DFT results

Q: What does DFT-r2SCAN give for a Ga atom (bonded to 4 O; to 5 O without the defect; 2.42 Å from the defect) at an O vacancy (charge 0; the missing O was bonded to 2 In and 1 Ga; nearest metals In at 1.7 Å, In at 1.8 Å, Ga at 2.4 Å, Ga at 3.5 Å and In at 3.7 Å) in InGaZnO4 (amorphous, quench rate = 270 K/ps) (remark: not checked against measurements; a learned potential made the glass; includes a lasting rearrangement of the glass; with the core hole its sign may differ)?
A: The initial-state Ga 1s binding-energy shift (relative to its element's mean in the defect-free film) is 0.61 eV and the initial-state Ga 1s binding-energy shift (relative to the same atom without the defect) is 0.90 eV.

Q: What does PBEsol + harmonic transition-state theory on rescaled r2SCAN geometries and vibrations give for one additional H atom incorporated in an amorphous Pd78Cu6Si16 matrix (mean over cells, no tunneling) (remark: the same calculation in r2SCAN missed its lab check on diffusion barriers; for H in metallic glasses such barriers are mostly above the measured ones; leaves out a cell whose lowest site has an imaginary mode; a learned potential made the glass; may be off by several orders of magnitude)?
A: The log10 of the diffusivity in m²/s (25 °C) is -13.9, the log10 of the diffusivity in m²/s (100 °C) is -12.4 and the log10 of the diffusivity in m²/s (400 °C) is -9.8.

Task: estimate the DFT-r2SCAN result for a Ga atom (bonded to 4 O; 3.98 Å from the defect) at interstitial H (charge -1; as H on metal; nearest metals Ga at 1.6 Å, Ga at 2.1 Å, Ga at 2.9 Å, Zn at 3.1 Å and Zn at 3.2 Å) in amorphous Ga-Zn oxide (Ga:Zn = 2:1) (remark: such values missed their lab check; a learned potential made the glass; usually not the lowest form at this charge; includes a lasting rearrangement of the glass).
Answer: quadrupole coupling C_Q of ⁷¹Ga 5.6 MHz and field-gradient asymmetry η 0.52

Q: What does PBE0-D3(BJ)/SMD//B3LYP-D4 give for the aqueous cleavage of the Hf-O bond of Hf(OH)3-OHf(OH)3 (a cluster model of HfO2) by oxalic acid (3 further explicit waters, etchant at 1 mol/L, a path on which the metal first binds the new group) (remark: this method missed its lab check; rough, as its top isn't a saddle; the metal has fewer neighbors than in many solids, so may react far more easily than its film; the metal may hold too few waters; ωB97M-V's barriers on metals are below measured ones; forms with a further bridge, which can be much lower, were left out)?
A: The Gibbs energy barrier at 25 °C (largest rise from the reactants or any minimum reached first) is 54.1 kJ/mol and the log10 of the Eyring rate per bond in s⁻¹ (25 °C, 1 mol/L of etchant) is 3.3.

Q: What does r2SCAN+rVV10 give for the reaction N-H* + SiPh(OMe)3 → N-SiPh(OMe)2* + MeOH (first ligand exchange) on β-Si3N4(0001) with 6.0 NH2 and 6.0 NH per nm² (1.50 nm² cell)?
A: The zero-point correction to the activation barrier (from the adsorbed state) is -0.11 eV, the zero-point correction to the transition-state energy (relative to the separated reactants) is -0.10 eV, the zero-point correction to the adsorption energy before reaction is 0.01 eV and the zero-point correction to the reaction energy (from the separated reactants to the separated products) is -0.05 eV.

Q: What does PBEsol on HSE06 geometries give for the point defect Cu_Si in alpha-quartz SiO2 (P3221) (charge -2, spin 1/2, about C2 symmetry, nucleus: Cu with 4 O at 1.87 to 1.93 Å, part of the defect and with the most spin) (remark: transition-metal guests' couplings missed their lab check; much of the isotropic part may be the PAW potential's error; the orbital term is left out, and may be large)?
A: The isotropic ⁶³Cu hyperfine coupling a is -160 MHz.

Q: What does PBEsol ΔSCF on r2SCAN+rVV10 geometries give for a surface Ir atom (bonded to 9 Ir, and to 2 C of the adsorbate; 0.2 Å above the adsorbate-free surface's top heavy atom; one of 2 alike) beside the adsorbed product of the step RuCp2 → Ru(C5H5)* + C5H5* on bare Ir(111) (coverage 0.98 per nm²) (remark: its lab check passed, but had no case like this; the product may have lower forms)?
A: The core-level Ir 4f7/2 binding energy (from the Fermi level, calibrated to one measured line) is 60.65 eV and the core-level Ir 4f7/2 binding-energy shift (relative to the substrate's own line) is -0.16 eV.

Q: What does rev-vdW-DF2//r2SCAN+rVV10 give for the reaction Al(CH3)3(g) → Al(CH3)2* + CH3* (dissociative adsorption; Al(CH3)2 goes to the N rest atom and CH3 to the Ga adatom) at an adatom and the nearest rest atom (bare Ga and bare N) on clean GaN(000-1)-(2×2) surface with Ga adatoms (1.05 nm² cell) (remark: r2SCAN+rVV10 missed its lab check on barriers; a barrierless path may exist)?
A: The activation barrier (from the adsorbed state) is 0.02 eV, the transition-state energy (relative to the separated reactants) is -2.35 eV and the reverse barrier is 1.12 eV.

Task: estimate the scalar-relativistic Hartree-Fock result for a single gas-phase pair of neutral Si atoms (lowest electronic state found, relative to the separate atoms) (remark: not checked against measurements).
Answer: interaction energy (0.9 Å apart) 78.87 eV, interaction energy (1 Å apart) 54.04 eV, interaction energy (1.1 Å apart) 37.58 eV, interaction energy (1.2 Å apart) 26.02 eV, interaction energy (1.3 Å apart) 17.60 eV and interaction energy (1.4 Å apart) 11.47 eV

Q: What does RPBE on r2SCAN geometries give for V on Au's site at the top of the slip by 1/6[11-2] on (111) in Au (Fm-3m) (remark: not checked against measurements)?
A: The segregation energy (on the site nearest the fault plane, negative if bound) is 0.098 eV and the segregation energy (on the lowest site near the fault, negative if bound) is 0.005 eV.

Task: estimate the r2SCAN-D4/SMD//B3LYP-D4 result for the reaction of H3PO4 with B(OH)2–OB(OH)2 (model compound for B2O3) that cleaves the B–O linkage in aqueous solution (3 further explicit waters, etchant at 1 mol/L, associative path) (remark: this method missed its lab check; the change with temperature is unreliable).
Answer: log10 of the Eyring rate per bond in s⁻¹ (80 °C, 1 mol/L of etchant) 5.3 and log10 of the Eyring rate per bond in s⁻¹ (160 °C, 1 mol/L of etchant) 4.8

Task: estimate the TASK result for an interstitial H defect in the near-interface region of a HfO2/SiO2/Si0.75Ge0.25(001) stack with the Si0.75Ge0.25 strained to match Si (6.6 Å into the Si0.75Ge0.25 from interface 4, the lower (001) face of Si0.75Ge0.25 against SiO2, bonded to 2 Si at charge +1, bonded to 1 Si at charge -1) (remark: one site in one model; the same calculation in HSE06 missed its lab check).
Answer: effective correlation energy U (charge 0) -0.16 eV

Q: What does ωB97M-V//ωB97X-D3(BJ) give for the gas-phase dissociative ionization e⁻ + Zr(MeCp)2(OMe) → Zr(MeCp)2⁺ + OCH3 + 2 e⁻ (remark: not checked against measurements)?
A: The thermochemical threshold energy at 0 K is 9.81 eV.

Task: estimate the r2SCAN-D4/SMD//B3LYP-D4 with 12 explicit outer waters result for the complexation of aqueous [WO2(OH)2(H2O)2] by H4SiO4 to form [WO2(H3SiO4)(OH)(H2O)2] with loss of H2O (ligand, in any protonation state: silicate) (remark: not checked against measurements, and ωB97M-V/SMD's mean absolute error on binding constants is 1.8 log units).
Answer: log10 of the equilibrium constant at 25 °C -0.3

Task: estimate the rev-vdW-DF2 result for NH2 on unpassivated C54-TiSi2(001) (coverage 0.64 per nm², intact) (remark: not checked against measurements; the thin slab distorts; the surface is metastable, as it has a lower form).
Answer: adsorption energy (negative if bound) -3.73 eV

Q: What does scalar-relativistic LDA give for an isolated pair of neutral Mg and Au atoms (lowest electronic state found, relative to the separate atoms) (remark: not checked against measurements)?
A: The interaction energy (0.6 Å apart) is 776.5 eV, the interaction energy (0.7 Å apart) is 458.0 eV, the interaction energy (0.8 Å apart) is 282.0 eV, the interaction energy (0.9 Å apart) is 178.4 eV, the interaction energy (1 Å apart) is 114.8 eV and the interaction energy (1.1 Å apart) is 73.50 eV.

Task: estimate the optB88-vdW//rev-vdW-DF2 result for AlFI adsorbed on Al/Ir-terminated IrAl(110) (remark: the same calculation in rev-vdW-DF2 missed its lab check; some starts fell apart, so it may be short-lived).
Answer: formation energy (against Al(s), HF(g), HI(g) and H2(g)) -4.59 eV

Q: What does optB88-vdW on rev-vdW-DF2 geometries give for an ordered monolayer of the thiol C12H26S (R-SH → RS* + ½ H2, R = dodecyl) on unmodified tungsten (110) (4.04 molecules per nm², 2 per cell) (remark: this kind of calculation missed its lab check; such changes were mostly too negative; noisy by about 0.05 eV)?
A: The change in work function on coating is -2.03 eV.

Q: What does scalar-relativistic r2SCAN give for an isolated neutral Si–Se atom pair (lowest electronic state found, positive if the Se end is positive)?
A: The dipole moment (1.8 Å apart) is -0.30 D and the dipole moment (2 Å apart) is -1.01 D.

Task: estimate the rev-vdW-DF2 result for one titanium atom on an unsupported 1H-NbS2 monolayer with a pair of sulfur vacancies stacked directly above one another in the two faces (where it lands).
Answer: Bader charge of Ti 1.02 e, Hirshfeld moment of Ti 0.00 μB, net spin moment 0 μB, shortest Ti-S distance 2.30 Å and shortest Ti-Nb distance 2.69 Å

Task: estimate the DFT-r2SCAN result for the bcc Mo(110) / 7.1 F atoms per nm² / bcc W(110) junction (listed from the bottom up, strained by up to 0.3%, close-packed rows parallel) (remark: this method missed its lab check; an idealized interface).
Answer: work of separation (at the weakest cut) 2.34 J/m²

Q: What does RPBE give for the fcc Ir(111)/N-terminated NaCl-type TiN(111) (15 atomic layers)/fcc Ir(111) stack (listed from the bottom up, matched at 16:13:16 surface cells, strained by up to 0.5%, each crystal's close-packed rows turned from the last one's by 14° then 14°, the two leads twinned) (remark: the same calculation in r2SCAN missed its lab check; an idealized interface; a lower structure may exist)?
A: The work of adhesion (between the lower Ir and the TiN) is 1.12 J/m² and the work of adhesion (between the TiN and the upper Ir) is 1.16 J/m².

Task: estimate the ωB97M-V//ωB97X-D3(BJ) result for the gas-phase dissociative electron attachment e⁻ + CuCp(SMe2) → Cu(SMe2)⁻ (as loosely held pieces) + Cp (remark: not checked against measurements; a ground state's spin is unsure).
Answer: thermochemical threshold energy at 0 K 2.57 eV

Q: What does optB88-vdW//rev-vdW-DF2 give for splitting of molecularly adsorbed N2 into 2 N adatoms on Ni/Si-terminated NiSi(111) (remark: not checked against measurements)?
A: The reaction energy (each species adsorbed separately) is -1.23 eV.

Task: estimate the r2SCAN-D4//ωB97X-D3(BJ) result for gaseous MnO2Cl⁻ (quartet, anion of: chlorodioxomanganese) (remark: a ground state's spin is unsure).
Answer: electronic energy of the doublet relative to the quartet 0.19 eV

Q: What does HSE06 ΔSCF on r2SCAN+rVV10 geometries give for a surface O atom (bonded to H and 2 Al; 2.4 Å below the surface's top heavy atom; one of 3 alike) of amorphous Al2O3 surface at a coverage of 7.2 OH per nm² (remark: one small patch, and a learned potential made the glass; the surface is metastable, as it has a lower form)?
A: The core-level O 1s binding energy (from the vacuum level, calibrated to one measured line) is 537.49 eV and the core-level O 1s binding-energy shift (relative to the substrate's own line) is 1.50 eV.

Q: What does harmonic transition-state theory on rev-vdW-DF2 give for cyclo[CCHCH(O)CHCHCH]* + O* → cyclo[CCCH(O)CHCHCH]* + OH* on Ru(10-15) (remark: this method missed its lab check on barriers)?
A: The log10 of the forward rate constant in s⁻¹ (200 °C, per site at unit coverages) is 1.3, the log10 of the forward rate constant in s⁻¹ (300 °C, per site at unit coverages) is 3.5, the log10 of the forward rate constant in s⁻¹ (400 °C, per site at unit coverages) is 5.0 and the log10 of the backward rate constant in s⁻¹ (300 °C, per site at unit coverages) is 2.3.

Task: estimate the DFT-r2SCAN result for the point defect N_S in 2H-MoS2 (P63/mmc) (2H polytype, at the measured lattice, charge -1) (remark: such values missed their lab check, which had only other elements).
Answer: initial-state Mo 3d binding-energy shift from the perfect crystal (mean over 3 atoms 2.0 Å from the defect's centre) -0.41 eV, initial-state S 2p binding-energy shift from the perfect crystal (one atom 2.7 Å from the defect's centre) -0.55 eV, initial-state S 2p binding-energy shift from the perfect crystal (mean over 6 atoms 3.2 Å from the defect's centre) -0.49 eV, initial-state Mo 3d binding-energy shift from the perfect crystal (mean over 3 atoms 3.8 Å from the defect's centre) -0.38 eV, initial-state S 2p binding-energy shift from the perfect crystal (mean over 2 atoms 4.0 Å from the defect's centre) -0.18 eV and initial-state S 2p binding-energy shift from the perfect crystal (one atom 4.1 Å from the defect's centre) -0.42 eV

Q: What does r2SCAN+rVV10 + spin-orbit coupling give for a single F adatom on a suspended As monolayer with the buckled hexagonal structure (remark: such values missed their lab check)?
A: The transition level above valence band (0/-1) is 1.00 eV, the transition level below conduction band (0/-1) is 0.80 eV and the transition level relative to the vacuum level (0/-1) is -4.55 eV.

Task: estimate the DD-PBE0 on HSE06 geometries result for the point defect Cu_Zn in wurtzite ZnO (P63mc) (charge 0, spin 1/2, about Cs symmetry, nucleus: O with 3 Zn at 1.96 to 1.98 Å and 1 Cu at 1.99 Å, 1.99 Å from the atom with the most spin, mean of 2 alike) (remark: its structure isn't quite that of the measured centre; the sign means little, as η is near 1).
Answer: quadrupole coupling eQVzz/h of ¹⁷O -0.58 MHz

Q: What does r2SCAN+rVV10 give for polar orthorhombic Hf0.5Zr0.5O2 with Ti substituting for 12.5% of the cations ((111) film at 0% biaxial strain, one quasi-random Hf14Zr14Ti4O64 cell) (remark: not checked against measurements)?
A: The lattice constant a is 5.240 Å, the lattice constant b is 4.991 Å and the lattice constant c is 5.036 Å.

Task: estimate the DFT-r2SCAN result for polar orthorhombic (space group No. 29) ZrO2 with Ce on 6.25% of cation sites, the dopants arranged to fill adjacent cation planes normal to c in turn (stress-free, Zr30Ce2O64 cell, uniform polarization reversal through the tetragonal structure) (remark: not checked against measurements).
Answer: switching barrier 28.8 meV per formula unit, energy of the reversed state relative to the start, with the dopants left in place 0.0 meV per formula unit and spontaneous polarization (half the charge switched along c) 48.6 μC/cm²